DFT results

Compound; Space group; Functional; Interband contribution to ε_2 at 0.5 eV; Interband contribution to ε_2 at 0.75 eV; Interband contribution to ε_2 at 1 eV; Interband contribution to ε_2 at 1.25 eV; Interband contribution to ε_2 at 1.5 eV; Interband contribution to ε_2 at 2 eV
CuY₂Zn₁₆; #160; r2SCAN; 129; 63; 37; 27; 25; 22